Relaxed structures from a DFT study of the etch step (*N)2SiF2 + HCl(g) → (*N)SiClF2 + *NH (HCl breaking the Si-N back bond; once the site has reacted with 1 HF; the site also has a dative bond to *NH2) on β-Si3N4(0001) with 6.0 F and 6.0 NH per nm²

They can include metastable forms, forms that only their symmetry keeps from distorting, and reference structures, such as a clean host or a free molecule. Many lattices were held, and may come from another functional. Learned potentials proposed many of the starting structures, and made any amorphous part.

A slab (1 Cl, 10 F, 29 H, 60 N and 45 Si atoms), relaxed in r2SCAN+rVV10 with the first 60 atoms held:
145
Lattice="13.1581 0 0 -6.5791 11.3953 0 0 0 25" pbc="T T F"
H 10.907 0.976 6
H 6.859 1.361 6
H 1.971 1.461 6
H 4.328 4.775 6
H 0.28 5.159 6
H 8.55 5.26 6
H -2.251 8.573 6
H 6.859 8.958 6
H 1.971 9.058 6
H 4.546 1.866 6.36
H -0.657 2.727 6.36
H 9.269 3.005 6.359
H -2.033 5.664 6.36
H 5.922 6.525 6.36
H 2.689 6.803 6.359
H 4.546 9.463 6.36
H -0.657 10.323 6.36
H -3.89 10.602 6.359
N 8.772 0 7.197
Si 10.487 0.212 7.197
Si 7.731 1.379 7.197
Si 1.52 2.207 7.197
N -0.203 2.392 7.197
N 4.609 2.426 7.197
N 8.752 2.779 7.197
N 2.193 3.798 7.197
Si 3.908 4.011 7.197
Si 1.152 5.177 7.197
Si 8.099 6.006 7.197
N -1.97 6.225 7.197
N 6.376 6.191 7.197
N 2.173 6.577 7.197
N -4.386 7.597 7.197
Si -2.672 7.809 7.197
Si 7.731 8.975 7.197
Si 1.52 9.804 7.197
N -0.203 9.989 7.197
N 4.609 10.023 7.197
N -4.406 10.375 7.197
N 4.386 0 8.649
N 10.985 1.02 8.649
N 1.97 1.372 8.649
N 6.783 1.406 8.649
Si 5.059 1.591 8.649
Si -1.152 2.42 8.649
Si 9.251 3.586 8.649
N -2.193 3.799 8.649
N 4.406 4.818 8.649
N 0.203 5.205 8.649
N 8.549 5.171 8.649
Si -1.52 5.389 8.649
Si 5.427 6.218 8.649
Si 2.672 7.384 8.649
N 4.386 7.597 8.649
N -2.173 8.617 8.649
N 1.97 8.969 8.649
N 6.782 9.003 8.649
Si 5.059 9.188 8.649
Si -1.152 10.017 8.649
Si -3.908 11.183 8.649
Si 10.49 0.189 10.081
Si 7.746 1.373 10.085
Si 1.513 2.187 10.14
N -0.22 2.395 10.09
N 4.63 2.424 10.1
N 8.761 2.786 10.102
N 2.195 3.78 10.109
Si 3.906 4.002 10.088
Si 1.165 5.164 10.088
Si 8.089 6.016 10.089
N -1.942 6.223 10.107
N 6.363 6.189 10.099
N 2.163 6.588 10.102
N -4.382 7.599 10.102
Si -2.667 7.807 10.095
Si 7.745 8.991 10.092
Si 1.504 9.8 10.094
N -0.221 9.984 10.105
N 4.625 10.01 10.104
N -4.401 10.401 10.113
N 2.201 11.385 10.1
N 10.96 1.021 11.53
N 6.81 1.337 11.521
Si -1.21 2.426 11.488
N 4.341 4.867 11.51
N 0.223 5.106 11.542
N 8.57 5.195 11.531
N -2.214 8.638 11.536
N 1.984 8.984 11.539
N 6.792 8.955 11.529
N 1.917 1.38 11.613
Si 5.101 1.611 11.566
Si 9.229 3.605 11.566
Si -1.489 5.4 11.57
Si 5.416 6.213 11.56
Si 2.659 7.39 11.57
Si 5.081 9.179 11.566
Si -1.174 10.024 11.571
Si -3.924 11.213 11.601
N 4.385 0.027 11.668
N -2.201 3.814 11.662
N 4.379 7.6 11.672
N -0.197 2.339 12.947
N 4.818 2.626 12.912
N 8.699 2.727 12.936
N 6.435 6.147 12.934
N -1.944 6.31 12.942
N 2.099 6.524 12.945
N -0.156 9.953 12.948
N 4.627 10.101 12.936
Si 10.438 0.208 12.963
Si 7.725 1.341 12.972
Si 3.925 4.053 12.965
Si 1.191 5.1 12.972
Si 8.12 6.008 12.979
Si -2.693 7.832 12.981
Si 7.721 8.922 12.979
Si 1.525 9.799 12.983
N -4.482 10.312 12.956
N 8.776 7.579 13.13
N 2.185 11.379 13.126
N 2.238 3.757 13.161
Si 1.709 2.114 13.255
H -0.505 1.504 13.452
H -0.488 3.066 13.607
H 4.824 2.098 13.777
H 9.077 3.057 13.817
H -1.894 5.804 13.819
H 5.967 6.378 13.803
H 2.56 6.793 13.808
H 4.687 9.593 13.812
H -0.622 10.202 13.814
H -4.014 10.549 13.827
F 2.951 1.224 13.868
F 10.949 1.041 14.234
F 4.339 4.939 14.23
F 0.173 5.012 14.209
F 8.617 5.172 14.245
F 6.727 8.865 14.226
F 6.79 1.312 14.262
F -2.235 8.662 14.26
F 2.033 8.983 14.254
F 1.068 1.937 14.808
H 1.68 0.538 15.865
Cl -4.554 10.813 16.415

A slab (1 Cl, 10 F, 29 H, 60 N and 45 Si atoms), relaxed in r2SCAN+rVV10 with the first 60 atoms held:
145
Lattice="13.1581 0 0 -6.5791 11.3953 0 0 0 25" pbc="T T F"
H 10.907 0.976 6
H 6.859 1.361 6
H 1.971 1.461 6
H 4.328 4.775 6
H 0.28 5.159 6
H 8.55 5.26 6
H -2.251 8.573 6
H 6.859 8.958 6
H 1.971 9.058 6
H 4.546 1.866 6.36
H -0.657 2.727 6.36
H 9.269 3.005 6.359
H -2.033 5.664 6.36
H 5.922 6.525 6.36
H 2.689 6.803 6.359
H 4.546 9.463 6.36
H -0.657 10.323 6.36
H -3.89 10.602 6.359
N 8.772 0 7.197
Si 10.487 0.212 7.197
Si 7.731 1.379 7.197
Si 1.52 2.207 7.197
N -0.203 2.392 7.197
N 4.609 2.426 7.197
N 8.752 2.779 7.197
N 2.193 3.798 7.197
Si 3.908 4.011 7.197
Si 1.152 5.177 7.197
Si 8.099 6.006 7.197
N -1.97 6.225 7.197
N 6.376 6.191 7.197
N 2.173 6.577 7.197
N -4.386 7.597 7.197
Si -2.672 7.809 7.197
Si 7.731 8.975 7.197
Si 1.52 9.804 7.197
N -0.203 9.989 7.197
N 4.609 10.023 7.197
N -4.406 10.375 7.197
N 4.386 0 8.649
N 10.985 1.02 8.649
N 1.97 1.372 8.649
N 6.783 1.406 8.649
Si 5.059 1.591 8.649
Si -1.152 2.42 8.649
Si 9.251 3.586 8.649
N -2.193 3.799 8.649
N 4.406 4.818 8.649
N 0.203 5.205 8.649
N 8.549 5.171 8.649
Si -1.52 5.389 8.649
Si 5.427 6.218 8.649
Si 2.672 7.384 8.649
N 4.386 7.597 8.649
N -2.173 8.617 8.649
N 1.97 8.969 8.649
N 6.782 9.003 8.649
Si 5.059 9.188 8.649
Si -1.152 10.017 8.649
Si -3.908 11.183 8.649
N 8.772 0.005 10.093
Si 10.488 0.201 10.088
Si 7.741 1.39 10.089
Si 1.498 2.207 10.099
N -0.225 2.396 10.097
N 4.636 2.422 10.098
N 8.755 2.799 10.105
Si 3.913 3.998 10.106
Si 1.163 5.181 10.101
Si 8.087 6.006 10.092
N -1.936 6.217 10.11
N 6.356 6.177 10.106
N 2.175 6.593 10.101
N 8.774 7.591 10.104
Si -2.666 7.796 10.092
Si 7.744 8.98 10.091
Si 1.513 9.815 10.085
N -0.214 9.978 10.1
N 4.624 10.014 10.102
N -4.389 10.375 10.099
N 2.197 3.795 10.159
N 10.946 1.027 11.527
N 2.017 1.341 11.461
N 6.795 1.372 11.53
N 8.575 5.201 11.537
N -2.202 8.621 11.536
N 2.007 9.01 11.525
N 6.804 8.99 11.542
Si 5.078 1.573 11.55
Si -1.17 2.412 11.562
Si 9.246 3.608 11.571
N 4.355 4.829 11.57
N 0.24 5.152 11.563
Si -1.487 5.385 11.578
Si 5.415 6.214 11.573
Si 2.667 7.418 11.554
Si 5.084 9.195 11.569
Si -1.145 9.989 11.571
Si -3.893 11.178 11.565
N -2.192 3.808 11.666
N 4.388 7.605 11.664
N -2.173 11.375 11.677
H 2.136 1.945 12.27
N 4.578 2.472 12.908
N 8.688 2.747 12.944
N 6.451 6.192 12.932
N -1.967 6.297 12.946
N 2.102 6.577 12.927
N -0.127 9.927 12.946
N 4.616 10.103 12.941
Si 10.461 0.235 12.977
Si 7.725 1.355 12.976
N -0.197 2.414 12.954
Si 3.962 4.032 13.043
Si 1.161 5.176 13.017
Si 8.133 6.032 12.975
Si -2.683 7.826 12.98
Si 7.737 8.963 12.989
Si 1.559 9.816 12.977
N -4.46 10.366 12.975
N 8.769 0.005 13.125
N -4.375 7.611 13.133
H 0.317 1.564 13.15
N 2.288 3.951 13.572
H 4.57 1.925 13.762
H -0.692 2.682 13.794
H 9.122 3.034 13.814
H -1.955 5.77 13.812
H 5.994 6.433 13.803
H 2.604 6.814 13.777
H 4.65 9.586 13.812
H -0.595 10.167 13.812
H -3.879 10.522 13.793
F 6.756 1.332 14.243
F 2.074 9.003 14.249
F 10.919 1.041 14.273
F 4.622 4.795 14.288
F 0.148 5.21 14.257
F 8.621 5.21 14.252
F -2.229 8.681 14.252
F 6.772 8.93 14.261
Si 2.046 3.503 15.205
F 0.631 2.893 15.537
Cl 3.352 2.075 15.848
F 2.231 4.736 16.171

A slab (1 Cl, 10 F, 29 H, 60 N and 45 Si atoms), relaxed in r2SCAN+rVV10 with the first 60 atoms held:
145
Lattice="13.1581 0 0 -6.5791 11.3953 0 0 0 25" pbc="T T F"
H 10.907 0.976 6
H 6.859 1.361 6
H 1.971 1.461 6
H 4.328 4.775 6
H 0.28 5.159 6
H 8.55 5.26 6
H -2.251 8.573 6
H 6.859 8.958 6
H 1.971 9.058 6
H 4.546 1.866 6.36
H -0.657 2.727 6.36
H 9.269 3.005 6.359
H -2.033 5.664 6.36
H 5.922 6.525 6.36
H 2.689 6.803 6.359
H 4.546 9.463 6.36
H -0.657 10.323 6.36
H -3.89 10.602 6.359
N 8.772 0 7.197
Si 10.487 0.212 7.197
Si 7.731 1.379 7.197
Si 1.52 2.207 7.197
N -0.203 2.392 7.197
N 4.609 2.426 7.197
N 8.752 2.779 7.197
N 2.193 3.798 7.197
Si 3.908 4.011 7.197
Si 1.152 5.177 7.197
Si 8.099 6.006 7.197
N -1.97 6.225 7.197
N 6.376 6.191 7.197
N 2.173 6.577 7.197
N -4.386 7.597 7.197
Si -2.672 7.809 7.197
Si 7.731 8.975 7.197
Si 1.52 9.804 7.197
N -0.203 9.989 7.197
N 4.609 10.023 7.197
N -4.406 10.375 7.197
N 4.386 0 8.649
N 10.985 1.02 8.649
N 1.97 1.372 8.649
N 6.783 1.406 8.649
Si 5.059 1.591 8.649
Si -1.152 2.42 8.649
Si 9.251 3.586 8.649
N -2.193 3.799 8.649
N 4.406 4.818 8.649
N 0.203 5.205 8.649
N 8.549 5.171 8.649
Si -1.52 5.389 8.649
Si 5.427 6.218 8.649
Si 2.672 7.384 8.649
N 4.386 7.597 8.649
N -2.173 8.617 8.649
N 1.97 8.969 8.649
N 6.782 9.003 8.649
Si 5.059 9.188 8.649
Si -1.152 10.017 8.649
Si -3.908 11.183 8.649
Si 10.491 0.189 10.081
Si 7.746 1.372 10.085
Si 1.512 2.187 10.14
N -0.221 2.395 10.09
N 4.629 2.424 10.1
N 8.762 2.786 10.102
N 2.194 3.78 10.109
Si 3.906 4.002 10.088
Si 1.165 5.163 10.088
Si 8.089 6.015 10.089
N -1.942 6.224 10.106
N 6.363 6.19 10.099
N 2.164 6.588 10.102
N -4.382 7.599 10.101
Si -2.667 7.808 10.095
Si 7.745 8.991 10.092
Si 1.504 9.8 10.095
N -0.22 9.984 10.105
N 4.626 10.01 10.104
N -4.401 10.4 10.112
N 2.202 11.384 10.1
N 10.962 1.02 11.531
N 6.81 1.336 11.521
Si -1.21 2.427 11.489
N 4.34 4.866 11.511
N 0.223 5.107 11.543
N 8.569 5.195 11.53
N -2.213 8.638 11.536
N 1.984 8.984 11.539
N 6.792 8.955 11.529
N 1.914 1.379 11.613
Si 5.102 1.612 11.567
Si 9.228 3.604 11.566
Si -1.49 5.401 11.569
Si 5.415 6.213 11.56
Si 2.66 7.389 11.57
Si 5.082 9.178 11.566
Si -1.174 10.025 11.57
Si -3.924 11.213 11.601
N 4.385 0.028 11.666
N -2.203 3.815 11.659
N 4.379 7.6 11.671
N -0.201 2.354 12.95
N 4.82 2.627 12.912
N 8.698 2.727 12.936
N 6.435 6.147 12.934
N -1.944 6.31 12.942
N 2.103 6.522 12.944
N -0.156 9.953 12.948
N 4.626 10.1 12.936
Si 10.439 0.207 12.963
Si 7.725 1.341 12.973
Si 3.924 4.053 12.966
Si 1.193 5.1 12.972
Si 8.12 6.008 12.979
Si -2.693 7.833 12.981
Si 7.722 8.922 12.979
Si 1.525 9.798 12.983
N -4.48 10.312 12.955
N 8.776 7.579 13.131
N 2.185 11.379 13.127
N 2.237 3.754 13.161
Si 1.707 2.11 13.255
H -0.528 1.542 13.48
H -0.476 3.105 13.589
H 4.824 2.099 13.777
H 9.071 3.061 13.817
H -1.888 5.805 13.819
H 5.967 6.382 13.802
H 2.567 6.789 13.806
H 4.682 9.59 13.811
H -0.622 10.2 13.815
H -4.014 10.551 13.827
F 2.955 1.225 13.866
F 10.95 1.041 14.234
F 4.337 4.938 14.231
F 0.174 5.015 14.21
F 8.619 5.173 14.244
F 6.729 8.868 14.227
F 6.79 1.311 14.263
F -2.233 8.661 14.26
F 2.033 8.981 14.254
F 1.064 1.919 14.805
H 1.691 0.528 15.865
Cl -4.543 10.804 16.417

A slab (1 Cl, 10 F, 29 H, 60 N and 45 Si atoms), relaxed in r2SCAN+rVV10 with the first 60 atoms held:
145
Lattice="13.1581 0 0 -6.5791 11.3953 0 0 0 25" pbc="T T F"
H 10.907 0.976 6
H 6.859 1.361 6
H 1.971 1.461 6
H 4.328 4.775 6
H 0.28 5.159 6
H 8.55 5.26 6
H -2.251 8.573 6
H 6.859 8.958 6
H 1.971 9.058 6
H 4.546 1.866 6.36
H -0.657 2.727 6.36
H 9.269 3.005 6.359
H -2.033 5.664 6.36
H 5.922 6.525 6.36
H 2.689 6.803 6.359
H 4.546 9.463 6.36
H -0.657 10.323 6.36
H -3.89 10.602 6.359
N 8.772 0 7.197
Si 10.487 0.212 7.197
Si 7.731 1.379 7.197
Si 1.52 2.207 7.197
N -0.203 2.392 7.197
N 4.609 2.426 7.197
N 8.752 2.779 7.197
N 2.193 3.798 7.197
Si 3.908 4.011 7.197
Si 1.152 5.177 7.197
Si 8.099 6.006 7.197
N -1.97 6.225 7.197
N 6.376 6.191 7.197
N 2.173 6.577 7.197
N -4.386 7.597 7.197
Si -2.672 7.809 7.197
Si 7.731 8.975 7.197
Si 1.52 9.804 7.197
N -0.203 9.989 7.197
N 4.609 10.023 7.197
N -4.406 10.375 7.197
N 4.386 0 8.649
N 10.985 1.02 8.649
N 1.97 1.372 8.649
N 6.783 1.406 8.649
Si 5.059 1.591 8.649
Si -1.152 2.42 8.649
Si 9.251 3.586 8.649
N -2.193 3.799 8.649
N 4.406 4.818 8.649
N 0.203 5.205 8.649
N 8.549 5.171 8.649
Si -1.52 5.389 8.649
Si 5.427 6.218 8.649
Si 2.672 7.384 8.649
N 4.386 7.597 8.649
N -2.173 8.617 8.649
N 1.97 8.969 8.649
N 6.782 9.003 8.649
Si 5.059 9.188 8.649
Si -1.152 10.017 8.649
Si -3.908 11.183 8.649
Si 10.489 0.189 10.08
Si 7.744 1.374 10.086
Si 1.515 2.189 10.141
N -0.22 2.393 10.091
N 4.627 2.422 10.1
N 8.763 2.785 10.102
N 2.195 3.782 10.104
Si 3.906 4.001 10.087
Si 1.166 5.164 10.088
Si 8.09 6.015 10.089
N -1.944 6.221 10.107
N 6.365 6.193 10.098
N 2.164 6.589 10.103
N -4.382 7.6 10.102
Si -2.667 7.806 10.094
Si 7.745 8.991 10.092
Si 1.503 9.8 10.094
N -0.221 9.985 10.105
N 4.625 10.01 10.103
N -4.403 10.402 10.113
N 2.2 11.385 10.1
N 10.959 1.016 11.531
N 6.806 1.34 11.522
Si -1.208 2.42 11.49
N 4.348 4.864 11.507
N 0.223 5.109 11.54
N 8.573 5.195 11.53
N -2.213 8.637 11.535
N 1.983 8.985 11.539
N 6.79 8.956 11.53
N 1.92 1.386 11.617
Si 5.096 1.61 11.568
Si 9.23 3.603 11.567
Si -1.488 5.398 11.57
Si 5.416 6.214 11.559
Si 2.658 7.39 11.572
Si 5.079 9.178 11.566
Si -1.175 10.024 11.57
Si -3.928 11.218 11.599
N 4.382 0.025 11.67
N -2.199 3.81 11.664
N 4.378 7.6 11.671
N 4.798 2.615 12.916
N 8.696 2.728 12.937
N 6.439 6.154 12.931
N -1.943 6.309 12.942
N 2.097 6.529 12.948
N -0.158 9.951 12.948
N 4.621 10.098 12.937
Si 10.433 0.206 12.963
Si 7.721 1.343 12.974
N -0.199 2.329 12.955
Si 3.926 4.057 12.963
Si 1.19 5.106 12.972
Si 8.121 6.007 12.978
Si -2.691 7.831 12.978
Si 7.723 8.92 12.977
Si 1.523 9.798 12.983
N -4.482 10.311 12.952
N 2.241 3.767 13.142
N 8.778 7.578 13.129
N 2.18 11.38 13.126
Si 1.704 2.131 13.264
H -0.516 1.505 13.473
H -0.483 3.068 13.603
H 4.797 2.09 13.783
H 9.073 3.059 13.818
H -1.876 5.809 13.821
H 5.965 6.358 13.804
H 2.563 6.786 13.812
H 4.64 9.572 13.805
H -0.623 10.201 13.814
H -4.005 10.565 13.81
F 2.907 1.206 13.895
F 10.943 1.041 14.233
F 0.162 5.002 14.199
F 4.352 4.952 14.213
F 8.617 5.173 14.244
F 6.749 8.885 14.242
F 6.785 1.312 14.262
F -2.239 8.665 14.258
F 2.034 8.985 14.255
F 1.077 2.069 14.836
H 1.771 3.25 16.081
Cl 2.291 4.16 16.837

A slab (1 Cl, 10 F, 29 H, 60 N and 45 Si atoms), relaxed in r2SCAN+rVV10 with the first 60 atoms held:
145
Lattice="13.1581 0 0 -6.5791 11.3953 0 0 0 25" pbc="T T F"
H 10.907 0.976 6
H 6.859 1.361 6
H 1.971 1.461 6
H 4.328 4.775 6
H 0.28 5.159 6
H 8.55 5.26 6
H -2.251 8.573 6
H 6.859 8.958 6
H 1.971 9.058 6
H 4.546 1.866 6.36
H -0.657 2.727 6.36
H 9.269 3.005 6.359
H -2.033 5.664 6.36
H 5.922 6.525 6.36
H 2.689 6.803 6.359
H 4.546 9.463 6.36
H -0.657 10.323 6.36
H -3.89 10.602 6.359
N 8.772 0 7.197
Si 10.487 0.212 7.197
Si 7.731 1.379 7.197
Si 1.52 2.207 7.197
N -0.203 2.392 7.197
N 4.609 2.426 7.197
N 8.752 2.779 7.197
N 2.193 3.798 7.197
Si 3.908 4.011 7.197
Si 1.152 5.177 7.197
Si 8.099 6.006 7.197
N -1.97 6.225 7.197
N 6.376 6.191 7.197
N 2.173 6.577 7.197
N -4.386 7.597 7.197
Si -2.672 7.809 7.197
Si 7.731 8.975 7.197
Si 1.52 9.804 7.197
N -0.203 9.989 7.197
N 4.609 10.023 7.197
N -4.406 10.375 7.197
N 4.386 0 8.649
N 10.985 1.02 8.649
N 1.97 1.372 8.649
N 6.783 1.406 8.649
Si 5.059 1.591 8.649
Si -1.152 2.42 8.649
Si 9.251 3.586 8.649
N -2.193 3.799 8.649
N 4.406 4.818 8.649
N 0.203 5.205 8.649
N 8.549 5.171 8.649
Si -1.52 5.389 8.649
Si 5.427 6.218 8.649
Si 2.672 7.384 8.649
N 4.386 7.597 8.649
N -2.173 8.617 8.649
N 1.97 8.969 8.649
N 6.782 9.003 8.649
Si 5.059 9.188 8.649
Si -1.152 10.017 8.649
Si -3.908 11.183 8.649
Si 10.493 0.189 10.082
Si 7.748 1.371 10.084
Si 1.51 2.186 10.144
N -0.222 2.396 10.09
N 4.631 2.426 10.099
N 8.76 2.786 10.101
N 2.195 3.779 10.111
Si 3.906 4.003 10.089
Si 1.165 5.162 10.089
Si 8.088 6.015 10.089
N -1.941 6.224 10.107
N 6.362 6.192 10.1
N 2.164 6.587 10.101
N -4.383 7.599 10.102
Si -2.667 7.807 10.094
Si 7.745 8.991 10.092
Si 1.505 9.799 10.094
N -0.22 9.985 10.103
N 4.629 10.009 10.103
N -4.4 10.399 10.112
N 2.203 11.383 10.099
N 10.965 1.017 11.533
N 6.814 1.335 11.521
Si -1.212 2.429 11.49
N 4.339 4.866 11.512
N 0.225 5.105 11.545
N 8.565 5.196 11.531
N -2.212 8.64 11.534
N 1.979 8.98 11.54
N 6.794 8.961 11.535
N 1.909 1.376 11.617
Si 5.107 1.616 11.565
Si 9.226 3.605 11.565
Si -1.487 5.399 11.568
Si 5.412 6.213 11.56
Si 2.658 7.387 11.57
Si 5.08 9.179 11.568
Si -1.174 10.029 11.565
Si -3.92 11.219 11.594
N 4.387 0.032 11.659
N 10.951 3.817 11.653
N 4.378 7.601 11.669
N -0.207 2.371 12.944
N 4.834 2.635 12.91
N 8.699 2.727 12.936
N 6.433 6.16 12.935
N -1.941 6.309 12.941
N 2.108 6.514 12.944
N -0.161 9.961 12.944
N 4.618 10.09 12.938
Si 10.442 0.202 12.965
Si 7.728 1.339 12.973
Si 3.923 4.05 12.969
Si 1.197 5.091 12.975
Si 8.116 6.009 12.978
Si -2.688 7.831 12.977
Si 7.736 8.928 12.974
Si 1.519 9.799 12.981
N -4.466 10.314 12.952
N 8.78 7.579 13.128
N 2.186 11.375 13.129
N 2.238 3.743 13.173
Si 1.709 2.092 13.273
H -0.531 1.567 13.488
H -0.474 3.129 13.578
H 4.832 2.103 13.773
H 9.09 3.048 13.815
H -1.885 5.805 13.819
H 5.957 6.371 13.805
H 2.573 6.783 13.805
H 4.58 9.559 13.805
H -0.625 10.219 13.808
H -3.994 10.583 13.809
F 2.989 1.224 13.859
F 10.946 1.045 14.232
F 4.342 4.94 14.23
F 0.177 5.019 14.212
F 8.611 5.178 14.247
F 6.792 1.307 14.263
F -2.236 8.661 14.261
F 6.784 8.904 14.261
F 1.999 8.971 14.255
F 1.054 1.835 14.773
Cl 4.377 9.231 16.276
H 5.652 9.347 16.257

A slab (1 Cl, 10 F, 29 H, 60 N and 45 Si atoms), relaxed in r2SCAN+rVV10 with the first 60 atoms held:
145
Lattice="13.1581 0 0 -6.5791 11.3953 0 0 0 25" pbc="T T F"
H 10.907 0.976 6
H 6.859 1.361 6
H 1.971 1.461 6
H 4.328 4.775 6
H 0.28 5.159 6
H 8.55 5.26 6
H -2.251 8.573 6
H 6.859 8.958 6
H 1.971 9.058 6
H 4.546 1.866 6.36
H -0.657 2.727 6.36
H 9.269 3.005 6.359
H -2.033 5.664 6.36
H 5.922 6.525 6.36
H 2.689 6.803 6.359
H 4.546 9.463 6.36
H -0.657 10.323 6.36
H -3.89 10.602 6.359
N 8.772 0 7.197
Si 10.487 0.212 7.197
Si 7.731 1.379 7.197
Si 1.52 2.207 7.197
N -0.203 2.392 7.197
N 4.609 2.426 7.197
N 8.752 2.779 7.197
N 2.193 3.798 7.197
Si 3.908 4.011 7.197
Si 1.152 5.177 7.197
Si 8.099 6.006 7.197
N -1.97 6.225 7.197
N 6.376 6.191 7.197
N 2.173 6.577 7.197
N -4.386 7.597 7.197
Si -2.672 7.809 7.197
Si 7.731 8.975 7.197
Si 1.52 9.804 7.197
N -0.203 9.989 7.197
N 4.609 10.023 7.197
N -4.406 10.375 7.197
N 4.386 0 8.649
N 10.985 1.02 8.649
N 1.97 1.372 8.649
N 6.783 1.406 8.649
Si 5.059 1.591 8.649
Si -1.152 2.42 8.649
Si 9.251 3.586 8.649
N -2.193 3.799 8.649
N 4.406 4.818 8.649
N 0.203 5.205 8.649
N 8.549 5.171 8.649
Si -1.52 5.389 8.649
Si 5.427 6.218 8.649
Si 2.672 7.384 8.649
N 4.386 7.597 8.649
N -2.173 8.617 8.649
N 1.97 8.969 8.649
N 6.782 9.003 8.649
Si 5.059 9.188 8.649
Si -1.152 10.017 8.649
Si -3.908 11.183 8.649
Si 10.491 0.189 10.081
Si 7.746 1.372 10.085
Si 1.512 2.187 10.14
N -0.221 2.396 10.09
N 4.629 2.424 10.1
N 8.761 2.786 10.102
N 2.194 3.78 10.11
Si 3.906 4.002 10.089
Si 1.165 5.163 10.088
Si 8.089 6.016 10.089
N -1.942 6.224 10.106
N 6.363 6.19 10.099
N 2.163 6.588 10.102
N -4.382 7.599 10.102
Si -2.667 7.808 10.095
Si 7.745 8.991 10.092
Si 1.504 9.799 10.095
N -0.22 9.984 10.104
N 4.626 10.01 10.104
N -4.401 10.4 10.112
N 2.202 11.384 10.1
N 10.963 1.019 11.532
N 6.81 1.336 11.521
Si -1.21 2.428 11.489
N 4.339 4.867 11.511
N 0.223 5.106 11.543
N 8.569 5.196 11.531
N -2.213 8.638 11.536
N 1.983 8.983 11.54
N 6.792 8.956 11.53
N 1.913 1.377 11.612
Si 5.102 1.612 11.566
Si 9.227 3.605 11.566
Si -1.49 5.401 11.569
Si 5.415 6.213 11.561
Si 2.659 7.389 11.57
Si 5.082 9.178 11.566
Si -1.173 10.025 11.57
Si -3.923 11.212 11.6
N 4.385 0.028 11.666
N -2.203 3.815 11.659
N 4.379 7.6 11.671
N -0.2 2.355 12.949
N 4.824 2.63 12.911
N 8.698 2.728 12.936
N 6.435 6.149 12.934
N -1.945 6.309 12.941
N 2.103 6.52 12.944
N -0.156 9.953 12.949
N 4.623 10.098 12.937
Si 10.438 0.207 12.963
Si 7.725 1.341 12.973
Si 3.924 4.052 12.967
Si 1.193 5.099 12.972
Si 8.119 6.009 12.978
Si -2.692 7.832 12.981
Si 7.723 8.924 12.981
Si 1.525 9.799 12.983
N -4.478 10.313 12.955
N 8.776 7.58 13.131
N 2.184 11.379 13.127
N 2.236 3.752 13.165
Si 1.707 2.107 13.253
H -0.527 1.541 13.478
H -0.475 3.105 13.589
H 4.83 2.101 13.776
H 9.073 3.06 13.817
H -1.892 5.804 13.818
H 5.965 6.379 13.803
H 2.567 6.788 13.806
H 4.662 9.58 13.808
H -0.623 10.202 13.815
H -4.005 10.548 13.825
F 2.963 1.229 13.859
F 10.948 1.043 14.234
F 4.337 4.939 14.232
F 0.175 5.015 14.21
F 8.618 5.174 14.244
F 6.734 8.874 14.231
F 6.79 1.312 14.263
F -2.232 8.659 14.261
F 2.034 8.981 14.254
F 1.064 1.896 14.799
H 1.773 0.524 15.868
Cl -4.399 10.819 16.412
